DFT results

| formula | case | method | remark | solute binding energy at the most stable site relative to a substitutional site in bulk Mo, negative if bound [eV] |
|---|---|---|---|---|
| Sn solute at the Σ9(221)[1-10] STGB in bcc Mo | 1 solute atom per 0.89 nm² | DFT (PBEsol) | the same calculation in r2SCAN missed its lab check | -1.14 |